Simulation summary

[PBEsol] Ag₄Se₄Ti (space group I4̄2m): atomic volume = 23.8 Å³ per atom
[BEEF-vdW] SrPdBi2O6 (space group R3): atomic volume = 15.7 Å³ per atom
[PBEsol] Ag₃O₆ScY₂ (space group C2/m): atomic volume = 15.2 Å³ per atom
[SCAN+rVV10] CoAuNi (space group I4mm): atomic volume = 12.7 Å³ per atom